## Co3NiAl4 (space group Im-3m)
SevenNet-0 (machine-learned potential) results
E_mix (ref. NiAl and CoAl, both Pm-3m): 1.686 meV atom⁻¹